First-principles data

At the r2SCAN+rVV10 level, cubic ZrB12(110) deposited on 1:2 ordered perovskite Ba3MgNb2O9(11-20) (remark: this method failed a lab check: work of separation) shows a work of separation W_sep of 2.03 J m-2.

According to DFT-r2SCAN, orthorhombic bismuth gallium oxide BiGaO3 (Pcca, No. 54) has a net magnetization of 0.00 μB/atom.

According to r2SCAN+rVV10, rhombohedral BaTiO3(11-20) deposited on cubic BaSnO3(110), coincidence cell 4 has a work of separation W_sep of 1.61 J m-2, a closest atomic contact across the interface of 2.01 angstrom and an interface dipole Δ of -0.131 eV.

According to r2SCAN+rVV10, two-layer NaB(OH)4 has an ideal work of separation of 0.553 J m-2, a ks of 20.0 GPa/nm and a van der Waals gap (nucleus to nucleus) of 0.00793 angstrom.

According to r2SCAN+rVV10, orthorhombic AuSn4(110) deposited on chalcopyrite AgInTe2(001), coincidence cell 2 has a closest atomic contact across the interface of 2.77 angstrom and an interface dipole Δ of -1.07 eV.

At the r2SCAN+rVV10 with HSE06 band edges level, 1L-PdSe2 in contact with Cu(100) (remark: the sheet didn't stay whole; this method failed a lab check: a barrier's change between two contacts, against spectra) shows a Schottky barrier to the conduction band of 0.912 eV and a Schottky barrier to the valence band of 1.33 eV.

At the r2SCAN+rVV10 level, 3C-Ag(110) deposited on orthorhombic Ag2O3(010) (remark: this method failed a lab check: work of separation) shows a work of separation W_sep of 2.51 J m-2.

At the HSE06+SOC level, the In0.5Ga0.5As0.5625Sb0.4375–In0.0625Al0.875Ga0.0625As heterointerface, coherently strained to (001)-oriented InP shows a conduction band offset ΔEc (positive if lower in In0.5Ga0.5As0.5625Sb0.4375) of 0.445 eV, a valence band offset ΔEv (positive if lower in In0.0625Al0.875Ga0.0625As) of 0.851 eV, a calculated energy gap of In0.5Ga0.5As0.5625Sb0.4375 of 0.351 eV and a calculated energy gap of In0.0625Al0.875Ga0.0625As of 1.65 eV.

At the r2SCAN+rVV10 level, cubic LaS(100) deposited on orthorhombic Sb2S3(100) (remark: this method failed a lab check: work of separation) shows a work of separation W_sep of 1.48 J m-2.

At the DFT-r2SCAN level, the (110) facet of orthorhombic barium copper oxide Ba2CuO3 (Immm, No. 71) shows a surface energy per unit area of 0.56 J m-2.

At the r2SCAN+rVV10 level, Pt(111) on ZnWO4(010) (wolframite structure) shows a metal–substrate distance of 2.22 angstrom.

According to r2SCAN+rVV10 with HSE06 band edges, the SiC(110) [F-43m]/monoclinic ZrS3(001) heterointerface, coincidence cell 2 has a valence band offset ΔEv (positive if lower in ZrS3) of 0.219 eV and a conduction band offset ΔEc (positive if lower in ZrS3) of 0.476 eV.

At the r2SCAN with HSE06 band edges level, Sc on GaSb(110) (remark: this method failed a lab check: a barrier's change between two contacts on one III–V crystal; this method failed a lab check: a barrier's change between two nitrides or other such compounds on Si or Ge) shows a Schottky barrier to the conduction band of 0.293 eV and a Schottky barrier to the valence band of 0.244 eV.

At the r2SCAN+rVV10 level, monolayer GaS on Pd(111) shows an unrelaxed work of separation W_sep of 1.14 J m-2, an interlayer spacing at the contact of 2.22 angstrom, a work function Φ of the contact of 5.36 eV and a vacuum level change (sheet-covered minus bare surface) of -0.677 eV.

According to r2SCAN with HSE06 band edges, the amorphous HfO2/HfIr interface (remark: a learned potential made the glass; doubtful) has a Schottky barrier to the valence band of 4.08 eV.

At the r2SCAN+rVV10 level, cubic LaPb3(110) deposited on cubic ZnSe(110) (remark: this method failed a lab check: work of separation) shows a work of separation W_sep of 0.724 J m-2.